* Nb_Ti defect at a depth of 4.2 Å in Si-terminated C49-TiSi2(021), a < c < b setting: r2SCAN+rVV10 on rescaled rev-vdW-DF2 geometries (remark: the same calculation in rev-vdW-DF2 missed its lab check on pure metals; the real surface would probably be partly covered by its own adatoms) ΔE_sub (Nb from Nb(s), Ti to Ti(s)) 0.19 eV, segregation energy ΔE_seg referenced to a like site 4.5 Å beneath the surface (negative values favour this site) -0.07 eV
* one Pd atom replacing one Si atom 3.2 Å under the Si-terminated (110) face of Mo3Si: rev-vdW-DF2 (remark: this method missed its lab check on pure metals) ΔE_sub (Pd from Pd(s), Si to Si(s)) 1.29 eV
* substitutional Mg at a lattice site 4.5 Å below the stepped Rh(211) surface: BEEF-vdW on rescaled rev-vdW-DF2 geometries (remark: the same calculation in rev-vdW-DF2 missed its lab check on pure metals) ΔE_sub (Mg from Mg(s), Rh to Rh(s)) -0.68 eV
* Sc in place of one Mo atom 4.6 Å below the Mo(100) surface: RPBE on rescaled rev-vdW-DF2 geometries (remark: the same calculation in rev-vdW-DF2 missed its lab check on pure metals) ΔE_sub (Sc from Sc(s), Mo to Mo(s)) 0.49 eV
* Hf_Ti defect 3.1 Å beneath the Si/Ti-terminated (210) surface of TiSi, a > c > b: BEEF-vdW on rescaled rev-vdW-DF2 geometries (remark: the same calculation in rev-vdW-DF2 missed its lab check on pure metals) ΔE_sub (Hf from Hf(s), Ti to Ti(s)) 0.01 eV, segregation energy ΔE_seg referenced to a like site 5.1 Å beneath the surface (negative values favour this site) -0.09 eV
* substitutional Ag at the Mo site 1.2 Å below the Si-terminated (10-11) surface of hexagonal MoSi2, Ag does not stay on-site when relaxed: RPBE on rescaled rev-vdW-DF2 geometries (remark: the same calculation in rev-vdW-DF2 missed its lab check on pure metals) ΔE_sub (Ag from Ag(s), Mo to Mo(s)) 1.85 eV, segregation energy ΔE_seg referenced to a like site 4.6 Å beneath the surface (negative values favour this site) -1.60 eV
* ScSi(010) slab with one P atom substituted at the Si site 0.4 Å below its Sc-terminated surface, c shortest, b longest axis (c < a < b): RPBE on rescaled rev-vdW-DF2 geometries (remark: the same calculation in rev-vdW-DF2 missed its lab check on pure metals) energy change on replacing one silicon atom with phosphorus drawn from gaseous PH3 less 3/2 H2, the removed atom going to solid silicon -0.32 eV
* Pt_Ni in NiSi(010) (Ni/Si-terminated, site depth 3.3 Å), axis convention b < a < c: BEEF-vdW on rescaled rev-vdW-DF2 geometries (remark: the same calculation in rev-vdW-DF2 missed its lab check on pure metals) Pt-on-Ni substitutional formation energy E_form with chemical potentials from the elemental solids (Ni ferromagnetic) -0.14 eV, segregation energy ΔE_seg referenced to a like site 5.0 Å beneath the surface (negative values favour this site) -0.01 eV
* Zr atom occupying an Ru site in amorphous Ru46W28N26, arithmetic mean over sites: PBEsol on r2SCAN geometries (remark: not checked against measurements; a learned potential made the glass; the glass settled further at some sites; only 2 sites gave a value) formation energy of the substitutional atom, bulk Zr and Ru references -1.53 eV
* substitutional Mo at a top-layer Ru site of Al/Ru-terminated RuAl(110): BEEF-vdW on rescaled rev-vdW-DF2 geometries (remark: the same calculation in rev-vdW-DF2 missed its lab check on pure metals) ΔE_sub (Mo from Mo(s), Ru to Ru(s)) 0.79 eV, segregation energy ΔE_seg referenced to a like site 4.2 Å beneath the surface (negative values favour this site) -0.32 eV
* Ta on Zr's site in amorphous Ni50Zr50, mean over sites: PBEsol on r2SCAN geometries (remark: not checked against measurements; a learned potential made the glass; only 2 sites gave a value) formation energy of the substitutional atom, bulk Ta and Zr references 0.44 eV
* H in place of one Co atom 0.9 Å below the Co/Si-terminated CoSi(100) surface, H sits at the side of the vacancy, whose formation is included: rev-vdW-DF2 (remark: this method missed its lab check on pure metals; the clean slab may be magnetic) E_f(H_Co) with μ_H = ½ E(H2, g) and μ_Co from ferromagnetic bulk Co 1.04 eV
* substitutional Nb on one Al site 2.3 Å below the Al-terminated θ-CuAl2(001) surface: rev-vdW-DF2 (remark: this method missed its lab check on pure metals) ΔE_sub (Nb from Nb(s), Al to Al(s)) 0.47 eV, segregation energy ΔE_seg referenced to a like site 4.7 Å beneath the surface (negative values favour this site) 0.22 eV
* Pd in place of one Nb atom in the top plane of the Nb(110) surface: RPBE on rescaled rev-vdW-DF2 geometries (remark: the same calculation in rev-vdW-DF2 missed its lab check on pure metals) ΔE_sub (Pd from Pd(s), Nb to Nb(s)) -1.10 eV, segregation energy ΔE_seg referenced to a like site 4.6 Å beneath the surface (negative values favour this site) -0.28 eV
* Be atom occupying an Ru site in amorphous Ru50Ti50, arithmetic mean over sites: RPBE on r2SCAN geometries (remark: not checked against measurements; a learned potential made the glass) formation energy of the substitutional atom, bulk Be and Ru references 0.18 eV
* Li on Ti's site in amorphous Ti38B25N37, mean over sites: RPBE on r2SCAN geometries (remark: not checked against measurements; a learned potential made the glass) formation energy of the substitutional atom, bulk Li and Ti references 1.08 eV
* Be on W's site in amorphous W50Si20N30, mean over sites: DFT (r2SCAN) (remark: not checked against measurements; a learned potential made the glass) formation energy of the substitutional atom, bulk Be and W references 0.14 eV
* Sc in place of one Cu atom 3.7 Å below the Cu(110) surface: rev-vdW-DF2 (remark: this method missed its lab check on pure metals) ΔE_sub (Sc from Sc(s), Cu to Cu(s)) -0.19 eV
* Co in place of one N atom in the top plane of the TiN(100) surface, Co relaxes off the site: r2SCAN+rVV10 on rescaled rev-vdW-DF2 geometries (remark: the same calculation in rev-vdW-DF2 missed its lab check on pure metals; a lower state may have been missed) substitution energy (Co taken from ferromagnetic solid Co, N returned to gaseous NH3 minus 3/2 H2) 3.67 eV
* Zn atom occupying an W site in amorphous Ta40W35Si25, arithmetic mean over sites: RPBE on r2SCAN geometries (remark: not checked against measurements; a learned potential made the glass; only 2 sites gave a value) formation energy of the substitutional atom, bulk Zn and W references 0.35 eV
* NiAl(100) slab with one Ti atom substituted at the Ni site 1.4 Å below its Al-terminated surface: r2SCAN+rVV10 on rescaled rev-vdW-DF2 geometries (remark: the same calculation in rev-vdW-DF2 missed its lab check on pure metals; the clean slab may be magnetic; metastable, as a structure with a displaced host atom lies lower) Ti-on-Ni substitutional formation energy E_form with chemical potentials from the elemental solids (Ni ferromagnetic) 1.41 eV
* one rhodium atom incorporated on the aluminum sublattice in the outermost plane of the aluminum-terminated (110) face of Al3Ta: rev-vdW-DF2 (remark: this method missed its lab check on pure metals) ΔE_sub (Rh from Rh(s), Al to Al(s)) 0.04 eV, segregation energy ΔE_seg referenced to a like site 5.3 Å beneath the surface (negative values favour this site) 0.23 eV
* Rh in place of one Ir atom 2.3 Å below the Al/Ir-terminated IrAl(110) surface: r2SCAN+rVV10 on rescaled rev-vdW-DF2 geometries (remark: the same calculation in rev-vdW-DF2 missed its lab check on pure metals) ΔE_sub (Rh from Rh(s), Ir to Ir(s)) -0.26 eV, segregation energy ΔE_seg referenced to a like site 4.4 Å beneath the surface (negative values favour this site) -0.07 eV
* Pt atom occupying an Ti site in amorphous Ti47N33O20, arithmetic mean over sites: RPBE on r2SCAN geometries (remark: not checked against measurements; a learned potential made the glass) formation energy of the substitutional atom, bulk Pt and Ti references 3.30 eV
* substitutional Ir at a top-layer Al site of the Al-terminated γ-TiAl(110) surface, (hkl) based on the 4-atom cell: RPBE on rescaled rev-vdW-DF2 geometries (remark: the same calculation in rev-vdW-DF2 missed its lab check on pure metals) ΔE_sub (Ir from Ir(s), Al to Al(s)) -0.66 eV, segregation energy ΔE_seg referenced to a like site 5.5 Å beneath the surface (negative values favour this site) 0.32 eV
* Nb atom occupying an Zr site in amorphous ZrB2, arithmetic mean over sites: PBEsol on r2SCAN geometries (remark: not checked against measurements; a learned potential made the glass) formation energy of the substitutional atom, bulk Nb and Zr references 0.47 eV
* substitutional Rh at a lattice site 0.8 Å below the stepped Ru(10-15) surface: RPBE on rescaled rev-vdW-DF2 geometries (remark: the same calculation in rev-vdW-DF2 missed its lab check on pure metals) ΔE_sub (Rh from Rh(s), Ru to Ru(s)) -0.22 eV, segregation energy ΔE_seg referenced to a like site 3.9 Å beneath the surface (negative values favour this site) -0.21 eV
* Bi atom occupying an W site in amorphous W64B20N16, arithmetic mean over sites: RPBE on r2SCAN geometries (remark: not checked against measurements; a learned potential made the glass) formation energy of the substitutional atom, bulk Bi and W references 4.14 eV
* Ga on Zr's site in amorphous Ru50Zr50, mean over sites: RPBE on r2SCAN geometries (remark: not checked against measurements; a learned potential made the glass; only 1 site gave a value) formation energy of the substitutional atom, bulk Ga and Zr references 0.65 eV
* Pt atom occupying an Ti site in amorphous Ti42Si8N50, arithmetic mean over sites: RPBE on r2SCAN geometries (remark: not checked against measurements; a learned potential made the glass) formation energy of the substitutional atom, bulk Pt and Ti references 2.70 eV
* Pd in place of one Co atom 0.2 Å below the Al/Co-terminated CoAl(110) surface: r2SCAN+rVV10 on rescaled rev-vdW-DF2 geometries (remark: the same calculation in rev-vdW-DF2 missed its lab check on pure metals; the slab may have a lower magnetic state) Pd-on-Co substitutional formation energy E_form with chemical potentials from the elemental solids (Co ferromagnetic) -1.36 eV, segregation energy ΔE_seg referenced to a like site 4.1 Å beneath the surface (negative values favour this site) -1.16 eV
* Zr atom occupying an Cu site in amorphous Cu50Ta50, arithmetic mean over sites: DFT (r2SCAN) (remark: not checked against measurements; a learned potential made the glass; only 2 sites gave a value) formation energy of the substitutional atom, bulk Zr and Cu references 0.69 eV